Computed values

Calculations on the aqueous oxidation of the Si-H bond of SiH2(CH3)-H (a cluster model of hydrogen-rich SiC or SiCO) by HO2⁻ (3 further explicit waters, etchant at 1 mol/L, multistep oxidation) with DLPNO-CCSD(T)/CBS//B3LYP-D4 plus ωB97M-V/SMD solvation (remark: this method missed its lab check) yield a G_rel of the reactant complex (RC) at 25 °C, with the infinitely separated reactants set to zero of 18.8 kJ/mol, a ΔG‡(TS1) vs. separated reactants (Si–O formation, 25 °C) of 41.9 kJ/mol, a relative Gibbs energy of the intermediate adduct (25 °C, separated reactants taken as zero) of 33.6 kJ/mol, a Gibbs free energy change from the separate reactants to transition state 2 (O–H bond formation, Si–H and O–O bond rupture, H transfer) at 25 °C of 74.6 kJ/mol and a free energy of the product complex with respect to the isolated reactants at 25 °C of -438.2 kJ/mol.
With optB88-vdW//rev-vdW-DF2, we obtain for SiH3CH3* → CH3* + SiH3* on I-precovered, Si-terminated NbSi2(10-12) (5.2 I/nm²) (1.53 nm² surface supercell) (remark: the same calculation in rev-vdW-DF2 missed its lab check on clean surfaces' barriers; the surface itself rearranges; the layer rearranges into a higher form than its reference, and a lower one may exist; a lower path, on which other bonds change too, may exist; the clean surface was searched harder than the layer; it binds differently on the clean surface) a coverage-induced shift of the transition-state energy from its clean-surface value, both relative to the gas phase of 1.07 eV.
With HSE06 on r²SCAN geometries, we obtain for an In atom (bonded to 5 O and 1 H; to 6 O without the defect; 2.44 Å from the defect) at an O vacancy with one H 4.2 Å away (charge +1; as H on metal; the missing O was bonded to 3 In and 1 Zn; the metals nearest to the vacant site are In at 2.0 Å, In at 2.3 Å, In at 2.5 Å, Zn at 2.6 Å and Zn at 2.6 Å) in a-In-Zn-O (cation ratio In:Zn = 1:1) (remark: such values missed their lab check, which had only other elements; a learned potential made the glass) a ¹¹⁵In quadrupolar coupling constant C_Q of -376 MHz.
With PBEsol ΔSCF on r²SCAN+rVV10 geometries, we obtain for a C atom (bonded to 3 H and N; C-N 1.49 Å; one of 5 alike) of intact adsorbed Al(NMe2)3 on bare CoSi2(111), ending in a Si-Co-Si trilayer (coverage 0.91 per nm²) (remark: its lab check passed, but had no case like this) a binding energy of the C 1s photoemission line (zero at the Fermi level, calibrated using one measured line) of 285.43 eV.
Calculations on the GeCl2(OH)2 + H2O → GeCl(OH)3 + HCl protolysis transition state in the gas phase (on the singlet potential energy surface) with ωB97X-D3(BJ) yield a modulus of the imaginary frequency ω‡ of 116 1/cm and a total Hirshfeld charge of the reactant 1 fragment of -0.22 e.
With transition-state theory on RPBE with r²SCAN+rVV10's prefactor, we obtain for one adsorbed Ge atom on an Mo(211) substrate (remark: the same calculation in r2SCAN+rVV10 missed its lab check on barriers) a hopping rate per path in the second easiest direction at 25 °C of 3.5e-13 s⁻¹, a hopping rate per path in the second easiest direction at 100 °C of 3.5e-08 s⁻¹, a hopping rate per path in the second easiest direction at 250 °C of 0.018 s⁻¹ and a hopping rate per path in the second easiest direction at 400 °C of 26 s⁻¹.
Calculations on an Al atom (in C2H5Al; bonded to C, and to 3 Pt of the surface) of reacted AlEt3 (split into C2H5Al (on Pt) and 2 × C2H5 (on Pt)) on clean Pt(111) surface (θ = 0.94 nm⁻²) with RPBE ΔSCF on r²SCAN+rVV10 geometries (remark: its lab check passed, but had no case like this; its calibration, in a metal, may not carry over; other products may be lower) yield a binding energy of the Al 2p3/2 photoemission line (zero at the Fermi level, calibrated using one measured line) of 72.36 eV.
With r²SCAN+rVV10, we obtain for the ligand transfer F* + Ga(CH3)3 → CH3* + GaF(CH3)2, which hands CH3 to a top Al atom (originally bonded to 4 F and 2 O) on amorphous AlOF (a-AlOF) (surface unit cell of 1.39 nm²) (remark: this method missed its lab check on barriers; a higher saddle may lie on the way; a lower path may exist; a more strongly bound state lies off this path; one site of one small amorphous model; the barrier may be largely the molecule's release from another site; the ligand ends on another atom; the starting site has a lower form) a maximum energy climb along the path through desorption, from any state to a later one of 1.89 eV.
Calculations on the band of the rock of CH3 bonded to N (mixed with the umbrella of CH3 bonded to Si; the higher in wavenumber of 2 such; one mode per cell) at the reacting site after the step SiMe3(NMe2) → SiMe3* + NMe2* on bare GaAs(110) (1.4 nm² supercell) with r²SCAN+rVV10 (remark: not checked against measurements; the product may have lower forms) yield an infrared band strength per cell for out-of-plane polarisation of 5.5 km/mol.
Calculations on CdTe (space group F-43m) doped with 9.0×10²⁰ cm⁻³ Al occupying 6.25% of the Cd sublattice (periodically arranged neutral impurities, cell dimensions from r2SCAN+rVV10 for the undoped crystal, no spin-orbit interaction) with TASK on r²SCAN geometries (remark: not checked against measurements) yield a host-core-aligned shift of the valence band maximum (VBM) with doping of -0.123 eV, a valence-band-edge spectral weight after doping of 94 %, an Al contribution to the valence band maximum of 0.2 %, an energy shift of the bottom of the conduction band on doping, with the cores of the host atoms lined up of -0.158 eV, a retained spectral weight at the conduction band minimum (CBM) of 98 % and an Al character of the CBM of 3.2 %.
With HSE06 on r²SCAN geometries, we obtain for an O atom (bonded to 1 In and 2 Zn; 2.82 Å from the defect) at interstitial H (charge -1; as H on metal; nearest metals Zn at 1.7 Å, Zn at 1.7 Å, Zn at 2.1 Å, Zn at 2.6 Å and In at 3.1 Å) in amorphous In-Zn oxide (In:Zn = 1:5) (remark: such values missed their lab check; a learned potential made the glass; usually not the lowest form at this charge) a NQCC C_Q for ¹⁷O of -3.28 MHz.
With r²SCAN molecular dynamics, we obtain for one impact of a neutral 25 eV Ar atom on initially bare W(110), after adding 7.1 Cl per nm² (incident along the normal, aimed at a point 0.1 Å from the highest atom, which is Cl, on a line that passes 0.08 Å from Cl 1.9 Å above the top and 1.30 Å from W 0.1 Å below the top, slab at 0 K, depths below the host's highest atom, negative above it) (remark: one trajectory, not a mean) a nearest-neighbor distance of the projectile at t = 1.2 fs of 3.67 Å, a nearest-neighbor distance of the projectile at t = 7.1 fs of 3.02 Å, a nearest-neighbor distance of the projectile at t = 13.1 fs of 2.38 Å, a nearest-neighbor distance of the projectile at t = 19.4 fs of 1.80 Å, a nearest-neighbor distance of the projectile at t = 24.2 fs of 1.61 Å and a nearest-neighbor distance of the projectile at t = 36 fs of 2.23 Å.
Calculations on an In atom (with a share of the trapped electrons; neighbours O at 2.08, 2.10, 2.14 and 2.25 Å; nearest metal In at 2.84 Å; 4.87 Å from the defect) at interstitial H (charge -1; as a hydroxyl; nearest metals In at 2.5 Å, In at 2.5 Å, Zn at 2.5 Å, In at 2.6 Å and In at 2.7 Å) in amorphous In-Ga-Zn-O (In:Ga:Zn = 5:1:3) with r²SCAN (remark: not checked against measurements; a learned potential made the glass; it may ionize in a larger cell; metals trap two of the electrons, and in HSE06 such forms are almost never as stable as charge +1; includes a lasting rearrangement of the glass; without the cell's charged background, about 0.2 eV higher per unit of positive charge; with the core hole its sign may differ) yield an In 1s binding energy shift without final-state effects, relative to the In average in the defect-free film of -0.15 eV and an initial-state ΔBE(In 1s) vs. the same atom without the defect of 0.18 eV.
Calculations on interstitial K (K_i) diffusion in bixbyite yttrium oxide (path: the lowest for long-range travel, charge +1) with PBEsol (remark: not checked against measurements) yield a lowest principal value of the elastic dipole difference, saddle point minus orientation-averaged ground state (positive = expansive) of -3.4 eV, an intermediate principal value of the saddle-point elastic dipole tensor relative to the orientation-averaged ground state (positive = expansive) of 5.8 eV and a max. principal value of the migration dipole tensor, transition state minus orientational average of the ground state (> 0 for expansion) of 11.8 eV.
Calculations on a Cl atom (bonded to Ti, and to Zr of the surface; one of 2 alike) of intact adsorbed TiCl4 on OH-terminated m-ZrO2(-111) (4.5 bridging OH nm⁻²) (θ = 0.75 nm⁻²) with PBEsol ΔSCF on r²SCAN+rVV10 geometries (remark: its lab check passed, but had no case like this; a bond of the surface opens) yield a Cl 2p3/2 binding energy (referenced to the vacuum level of the adsorbate-free surface, calibrated to one measured line) of 203.35 eV.
Calculations on the RhCl3···PH3 precursor complex on the gas-phase protolysis pathway to Rh(PH2)Cl2 + HCl (total electron spin 0) with PW6B95-D3(BJ)//ωB97X-D3(BJ) (remark: not checked against measurements; a ground state's spin is unsure) yield a 298 K enthalpy referenced to the isolated reactants of -179.3 kJ/mol.
With r²SCAN ΔSCF on r²SCAN+rVV10 geometries, we obtain for a C atom (in C6H18HfN3; bonded to 3 H and N; one of 6 alike) of the adsorbed product of the step Hf(NMe2)4 → Hf(NMe2)3* + NMe2* on Ru(0001), with a quarter layer of O in hcp hollows (2×2) (coverage 0.99 per nm²) (remark: not checked against measurements; the product may have lower forms) a core-level C 1s binding-energy shift (relative to C bonded to 3 H and N in gaseous Hf(NMe2)4, a mean over 8 such atoms, after adding the adsorbate-free surface's work function) of -0.50 eV, an initial-state part of the C 1s shift (relative to C bonded to 3 H and N in gaseous Hf(NMe2)4, a mean over 8 such atoms, after adding the adsorbate-free surface's work function) of 1.40 eV and a final-state (screening) part of the C 1s shift (relative to C bonded to 3 H and N in gaseous Hf(NMe2)4, a mean over 8 such atoms, after adding the adsorbate-free surface's work function) of -1.90 eV.
Calculations on interstitial Ar in AlIn3As4 (P-43m) (ordered alloy, chemical potentials referenced to the elemental phases) with HSE06 (remark: a lower state may be missing; not checked against measurements) yield a formation energy with the Fermi level at midgap of 3.66 eV, an equilibrium charge state for a mid-gap Fermi level of 0.00 e, a defect formation energy at the valence band maximum (q = +2) of 3.20 eV and a defect formation energy at the valence band maximum (q = 0) of 3.66 eV.
With G0W0@ωB97X-D3(BJ)//ωB97X-D3(BJ), we obtain for gaseous CH2FCl (name: chlorofluoromethane) a binding energy of the occupied level numbered 1 from the HOMO, degenerate sets counted once of 11.9 eV, a binding energy of the occupied level numbered 2 from the HOMO, degenerate sets counted once of 12.3 eV, a binding energy of the occupied level numbered 3 from the HOMO, degenerate sets counted once of 14.0 eV, a binding energy of the occupied level numbered 4 from the HOMO, degenerate sets counted once of 14.5 eV, a binding energy of the occupied level numbered 5 from the HOMO, degenerate sets counted once of 17.2 eV and a binding energy of the occupied level numbered 6 from the HOMO, degenerate sets counted once of 18.3 eV.
Calculations on Li on the Zn site adjacent to a Ga-on-Zn antisite defect in IGZO (P2/m) (Ga and Zn ordered in rows, charge +1, spin 1/2, about C1 symmetry, nucleus: In with 6 O at 2.15 to 2.26 Å, 3.11 Å from the atom with the most spin) with HSE06 (remark: the isotropic part lacks core polarization) yield a smallest-magnitude principal value of the ¹¹⁵In hyperfine tensor of -15.1 MHz, an intermediate-magnitude principal value of the ¹¹⁵In hyperfine tensor of -15.5 MHz and a principal ¹¹⁵In hyperfine coupling constant of largest magnitude of -16.9 MHz.
With r²SCAN + one-dimensional multiphonon theory with HSE06 coupling, we obtain for interstitial H adjacent to the C self-interstitial in 4H-silicon carbide (spin-polarized, total moment 0 μB at charge state +1 and 1 μB at charge state 0) (remark: depends on where the coupling is taken; such values missed their lab check badly, and real capture can be far faster) a hole trapping cross-section at 300 K, direct multiphonon mechanism, trap charge 0 before capture of 9.7e-18 cm².
With DD-PBE0 on HSE06 geometries, we obtain for interstitial Li adjacent to Hf on the Si site in quartz (silica) (P3221) (charge 0, spin 1/2, about C2 symmetry, nucleus: O with 2 Si at 1.60 to 1.62 Å, 4.03 Å from the atom with the most spin, mean of 2 alike) (remark: this charge is never the stable one) an isotropic hyperfine interaction with the oxygen-17 nucleus of -2.44 MHz, a uniaxial hyperfine constant b of the oxygen-17 nucleus (A∥ = a + 2b) of -0.29 MHz, a ¹⁷O quadrupolar coupling constant CQ of -5.21 MHz and a Voronoi atomic spin population ρ of 0.005 electrons.
Calculations on interstitial O in amorphous Ga-Zn oxide (Ga:Zn = 1:1) with r²SCAN (remark: a learned potential made the glass; not checked against measurements; it may sooner change its charge at most sites; a lower hop is often missed) yield a standard deviation over sites of the lowest single-hop barrier (charge 0, the O-O bond passes to another pair of O) of 0.17 eV.
Calculations on an O atom (bonded to 3 Ga; 2.70 Å from the defect) at an O vacancy (charge 0; the missing O was bonded to 3 Ga; nearest metals Ga at 1.6 Å, Ga at 1.8 Å, Ga at 2.1 Å, Ga at 3.1 Å and Ga at 3.3 Å) in am-Ga2O3 with HSE06 on r²SCAN geometries (remark: such values missed their lab check; a learned potential made the glass) yield a NQCC C_Q for ¹⁷O of 6.20 MHz.
With RPBE//r²SCAN+rVV10, we obtain for the reaction Ge2H6(g) → Ge2H5* + H* (dissociative adsorption) at the two atoms of the upper terrace's last dimer (bare Si and bare Si) on clean, stepped (001) surface of silicon (2×1, SB steps, rebonded edge) (surface cell area 4.73 nm²) (remark: r2SCAN+rVV10 missed its lab check on barriers; the steps were kept buckled, though a level form with spins is lower in some methods) an activation energy from the adsorbed state of 0.16 eV, an ETS − E(separated reactants) of 0.21 eV, an activation energy for the back reaction of 1.92 eV and a maximum uphill energy along the reaction pathway, from any state to any later one of 0.21 eV.
With TASK on r²SCAN+rVV10 geometries, we obtain for a ferroelectric Pca2_1 HfO2(001) film sandwiched between Re(0001) electrodes under short-circuit conditions (8-cation-plane film, Re (hcp) strained to match, abrupt contacts, single-domain state, P vs. cubic fluorite) (remark: not checked against measurements; the electrode is strained by up to 5.3%) an Ez in the film (+z along the out-of-plane polarization) of 8.3 MV/cm.
With r²SCAN+rVV10//rev-vdW-DF2, we obtain for SiCl4* → SiCl3* + Cl* on Mo3Si(110), Si-terminated, 3.0 CO nm⁻² precoverage (1.35 nm² surface supercell) (remark: the same calculation in rev-vdW-DF2 missed its lab check on clean surfaces' barriers; any barrier to entering the layer is left out; DFT didn't follow the whole path) an Ea,app (from the gas-phase reactant) of -0.07 eV.
With HSE06, we obtain for an In vacancy near the Al2O3/As-terminated In0.5Ga0.5As(001) interface (5.4 Å into the In0.5Ga0.5As from interface 2, the lower As-terminated (001) face of In0.5Ga0.5As against Al2O3, at a site bonded to 4 As, Fermi level at the VBM of In0.5Ga0.5As, against tetragonal In) (remark: one site in one model; a hybrid's energy for a metal is a doubtful reference; not checked against measurements) a formation energy for a defect charge of 0 of 2.93 eV, a formation energy for a defect charge of -1 of 3.02 eV, a formation energy for a defect charge of -2 of 4.10 eV and a formation energy for a defect charge of -3 of 4.83 eV.
Calculations on an In atom (neighbours O at 2.11, 2.13, 2.25, 2.26, 2.27 and 2.50 Å; nearest metal Ga at 3.10 Å; 4.33 Å from the defect) at an O vacancy holding one H (charge 0; as H on metal; the missing O was bonded to 4 Ga; nearest metals Ga at 1.7 Å, Ga at 2.0 Å, Ga at 2.1 Å, Ga at 2.1 Å and Ga at 3.3 Å) in a-In-Ga-O (cation ratio In:Ga = 1:2) with HSE06 on r²SCAN geometries (remark: a learned potential made the glass; this form is never the stable one in HSE06) yield a s-projected atomic spin population (PAW sphere) of 0.006 electrons, a p-electron spin moment of the atom within its PAW sphere of 0.003 electrons and a d contribution to the atomic spin moment inside the PAW sphere of 0.001 electrons.
Calculations on the product complex of the vapor-phase ligand redistribution Ta(CH3)2Br3 + Al(CH3)3 → Ta(CH3)3Br2 + Al(CH3)2Br (total electron spin 0) with ωB97X-D3(BJ) yield an aluminum–bromine distance for the bond that the reaction forms of 2.41 Å and a bond order (Mayer) of the Al–Br bond formed on going from reactants to products of 0.69.
Calculations on an extra Rh atom in borophosphosilicate glass with three B and two P to 14 Si (mean over cells' lowest sites) with r²SCAN+rVV10 on r²SCAN geometries (remark: not checked against measurements; the glass is a bond-switching model; inside a band) yield a charge-state transition level (3+/2+) referenced to the VBM of -0.90 eV.
With HSE06 on r²SCAN geometries, we obtain for an O atom (bonded to 1 Ga and 3 Zn; 3.43 Å from the defect) at interstitial H (charge +1; as a hydroxyl; nearest metals Zn at 2.4 Å, Zn at 2.5 Å, Zn at 2.6 Å, Zn at 2.8 Å and Zn at 2.8 Å) in a-Ga-Zn-O (cation ratio Ga:Zn = 1:5) (remark: such values missed their lab check; a learned potential made the glass) a NQCC C_Q for ¹⁷O of -4.04 MHz.